Q: What does PET-MAD-S 1.6 (machine-learned potential) give for trigonal Zr3C2 [P-3m1, No. 164]?
A: The formation energy is -0.88 eV per atom.